Simulation summary

We ran HSE06 on the (001) face of baddeleyite-type hafnium oxide (7.8 Å slab) and found that its ionization potential is 8.30 eV.
We ran rev-vdW-DF2 on a Ta atom occupying a W lattice site in NbSe2Te2W [P-6m2, #187] (1 out of 4) and found that its substitution energy is -0.65 eV.